Calculated properties

[r2SCAN] SnTiSi2O8 in P3m1 (remark: doubtful: the cell and its end members may not have kept one structure): energy of mixing ΔE_mix (reference states: TiSi3O8 and TiSn3O8, both in space group P3m1) = 0.252 meV/atom
[optB88-vdW] Sn2TiSiO8 in P3m1 (remark: doubtful: it includes the strain energy of another functional's geometry): energy of mixing ΔE_mix (reference states: TiSi3O8 and TiSn3O8, both in space group P3m1) = 16.84 meV/atom